DFT results

Calculations on AgCu₃ [#166] with EAM (force field) yield a C44 of 37.64 GPa, a Poisson's ratio (Hill) of 0.350, a longitudinal wave speed cL in a polycrystal of 4.735 km/s, an aggregate shear-wave velocity VS of 2.275 km/s and a θD from the mean sound velocity of 321.0 K.

Calculations on GaLiS₂ [#122] with PET-MAD-S 1.6 (machine-learned potential) yield a C44 of 35.40 GPa, a frequency of the highest optical mode at Γ in the computed cell of 377.4 cm⁻¹, a Poisson's ratio (Hill) of 0.283, a longitudinal wave speed cL in a polycrystal of 5.162 km/s, an aggregate shear-wave velocity VS of 2.838 km/s and a θD from the mean sound velocity of 347.0 K.

With PET-OMat-S (machine-learned potential), we obtain for Al₂Ga₄PSb₅ [#146] a C44 of 25.15 GPa, a frequency of the highest optical mode at Γ in the computed cell of 322.4 cm⁻¹, a Poisson's ratio (Hill) of 0.244, a Vickers hardness predicted by an empirical model of 4.454 GPa, a longitudinal wave speed cL in a polycrystal of 4.291 km/s and an aggregate shear-wave velocity VS of 2.497 km/s.

Calculations on CoNi₂Pt [#139] with PET-OMat-S (machine-learned potential) yield a C44 of 122.0 GPa, a Poisson's ratio (Hill) of 0.287, a longitudinal wave speed cL in a polycrystal of 4.820 km/s, an aggregate shear-wave velocity VS of 2.634 km/s and a θD from the mean sound velocity of 380.5 K.